At the DFT-HSE06 level, Cd3SnSe4 in Fmmm, no. 69 shows a mean density of states in a window of roughly ±0.4 eV centred on E_F of 0.103 states/eV per atom.
At the r²SCAN+D3(BJ) level, C10H4N2S2 in P-1, no. 2 (+0.5% equibiaxial strain in (010)) shows a calculated minimum direct band gap of 2.229 eV.
At the WC level, FeRuP4 in P2/m, no. 10 shows a calculated minimum direct band gap of 0.537 eV.
At the DFT-r2SCAN level, MnGe3SSe3 in Cm (remark: not the ground state) shows an average electron effective mass of 0.21 m_0.
According to TPSS, Li14P2N6O3 in P-3, no. 147 (-2.4% equibiaxial strain in (0001)) has a calculated minimum direct band gap of 4.123 eV.
At the optB88-vdW level, Ni4BGe in P4/mmm, no. 123 shows a heat of formation of -0.13 eV atom⁻¹.
According to MGGAC, TaTi2C in P6_3/mmc, no. 194 (10 GPa) has a mean density of states in a window of roughly ±0.2 eV centred on E_F of 0.768 states/eV per atom.
According to optB88-vdW, PtVMn4C2 in Immm, no. 71 has a calculated VBM–CBM gap of 0.00 eV.